Calculated properties

crystal & symmetry & case & theory & density of states within about 0.2 eV of the Fermi energy [states/eV per atom] \\
\hline
(010) CoNiGeSi surface & Pmn2$_1$ & 5.3 Å thick layer & DFT-LDA & 1.059 \\